First-principles data

formula & system & theory & remark & result \\
\hline
Al$_{0.75}$Sc$_{0.25}$N in the flat-layer P6_3/mmc-type hexagonal structure (planarity imposed), 8.33% of cation sites occupied by B & clamped to the wurtzite phase's (0001) plane at -3% biaxial strain, one quasi-random Al32Sc12B4N48 cell & r²SCAN+rVV10 & not checked against measurements & lattice constant a 3.110 Å; lattice constant c 4.781 Å \\
amorphous InGaZnO$_{4}$ quenched at 270 K/ps & Ga atom (bonded to 5 O at 1.87 to 2.03 Å), defect-free, quenched sample 1 & r²SCAN with semicore states & such values missed their lab check; a learned potential made the glass & quadrupole coupling C_Q of ⁷¹Ga 13.5 MHz \\
an extra C atom in amorphous Ta4N5 & in one cell, at the highest saddle of the easiest endless path, with nearby atoms N 1.45, Ta 2.09, Ta 2.22, Ta 2.25, Ta 2.33 Å away & DFT-r2SCAN & a learned potential made the glass & Bader charge of C -0.73 e; rough partial volume of C 7.5 Å³; largest displacement of a host atom (one of Ta) 0.29 Å \\
SiH2(NHtBu)2 adsorbed on bare Si(100), with buckled dimers (p(2×2)) & coverage 0.42 per nm², intact & r²SCAN+rVV10 & this method missed its lab check; at best metastable, as a reacted form is lower in r2SCAN+rVV10 & adsorption energy (negative if bound) -1.87 eV \\
OH-terminated amorphous SiO$_{2}$ (4.1 OH nm⁻²) & surface O atom (bonded to H and Si, and to In of the adsorbate; donating an H bond to O; 1.3 Å below the adsorbate-free surface's top heavy atom) beside intact adsorbed InMe3, coverage 0.69 per nm² & r²SCAN+rVV10 & one small patch, and a learned potential made the glass; the surface is metastable, as it has a lower form & bond length O-H 0.97 Å; bond length O-Si 1.64 Å; bond length O-In (to the adsorbate) 2.48 Å; hydrogen-bond length from H to its acceptor (donated to O) 2.28 Å \\
gas-phase reaction SnMe3I → SnMe2I + Me & - & a collision-limit estimate on ωB97M-V//PBE0-D3(BJ) & not checked against measurements & log10 of an upper bound on the high-pressure rate constant in s⁻¹ (200 °C) -12.8; log10 of an upper bound on the high-pressure rate constant in s⁻¹ (300 °C) -7.3; log10 of an upper bound on the high-pressure rate constant in s⁻¹ (400 °C) -3.5 \\
β-Si$_{3}$N$_{4}$(0001) slab terminated by 6.0 NH$_{2}$ and 6.0 NH per square nanometer of surface & N atom (in C7H13HfN2; bonded to 2 C and Hf; accepting an H bond from N) of the adsorbed product of the step N-Hf(C5H5)(NMe2)2* + NH3 → N-Hf(C5H5)(NH2)(NMe2)* + HNMe2 (earlier: HfCp(NMe2)3 binds at N-H and loses NMe2 as HNMe2), coverage 0.67 per nm² & HSE06 ΔSCF on r²SCAN+rVV10 geometries & not checked against measurements; the product may have lower forms & core-level N 1s binding-energy shift (relative to N bonded to 2 C and Hf in gaseous HfCp(NMe2)3) -1.13 eV \\
a-In–Ga–Zn–O with cation ratio In:Ga:Zn = 1:3:6 & H atom (neighbours In at 1.76 Å (which has 4 O), Zn at 1.91 Å (4 O); nearest O at 2.34 and 2.77 Å) at an O vacancy holding one H (charge 0; as H on metal; the missing O was bonded to 1 In and 2 Zn; nearest metals Zn at 1.8 Å, In at 2.2 Å, Zn at 2.5 Å, Zn at 2.8 Å and Zn at 3.0 Å) & DFT-r2SCAN & a learned potential made the glass; it may ionize in a larger cell; this form is never the stable one in HSE06 & net s spin on the atom (in its PAW sphere) 0.003 electrons \\